First-principles data

compound  symmetry  system  theory  theoretical bandgap energy [eV]
trigonal Sn3S2Se2Te2  P3m1, #156  lattice parameters set to Pt3S2Se2Te2 values  r²SCAN+rVV10  0.00